[DFT-PBEsol] monoclinic ZrO2, oxygen position with coordination number 4: dNN(O–Zr) = 2.15 Å, bond-stretching force constant k between O and its nearest Zr neighbor = 3.6 eV/Å², O–Zr distance to the 2nd nearest Zr atom = 2.17 Å, O–Zr stretching force constant for the 2nd nearest Zr atom = 3.3 eV/Å², O–Zr distance (3rd nearest Zr atom) = 2.23 Å, O–Zr stretching force constant for the 3rd nearest Zr atom = 1.7 eV/Å²